We ran rSCAN on CSi5N8 (F-43m) (remark: doubtful) and found that its hole mass (harmonic mean over directions) is 0.697 m_e.
When MgZn$_3$O$_4$ (#38) (-3.6% biaxial strain in the (010) plane, other dimensions held) is calculated with SCAN, the hole mass (harmonic mean over directions) is 0.736 m_e.
When Ga$_3$AlP$_4$ (#160) is calculated with PBEsol, the hole mass (harmonic mean over directions) is 0.234 m_e.
We ran r2SCAN on marcasite ferrous disulfide (#58) and found that its hole mass (harmonic mean over directions) is 0.777 m_e.
We ran mBJ on ScAlN$_2$ (#166) and found that its hole mass (harmonic mean over directions) is 0.557 m_e.
When CuCrO$_2$ (copper(I) chromite) (#12) (+1% biaxial strain in the (001) plane, other dimensions held) is calculated with PBEsol (remark: doubtful), the hole mass (harmonic mean over directions) is 2.689 m_e.
When Na$_2$TaNbO$_6$ (#123) is calculated with PBE (remark: doubtful), the hole mass (harmonic mean over directions) is 1.696 m_e.
We ran PBE on Sc$_2$GaN$_3$ (#12) (-3% uniaxial strain along [100], other dimensions held) and found that its hole mass (harmonic mean over directions) is 0.537 m_e, its energy relative to the unstrained cell is 13.56 meV/atom and its uniaxial stress, positive in tension is -13.21 GPa.
When an isolated sheet of InGaS$_2$ (+1% biaxial strain in its plane) is calculated with WC (remark: doubtful), the hole mass (harmonic mean over directions) is 3.015 m_e.
We ran r2SCAN+rVV10 on In$_4$P$_3$As (#156) and found that its hole mass (harmonic mean over directions) is 0.167 m_e.
When SnSi$_4$C$_5$ (#119) (+2.25% shear strain between [110] and [001]) is calculated with PBE (remark: doubtful), the hole mass (harmonic mean over directions) is 0.534 m_e.
We ran PBE+D3 on SiCO$_4$ (#20) (-1.2% uniaxial strain along [001]) and found that its hole mass (harmonic mean over directions) is 1.926 m_e.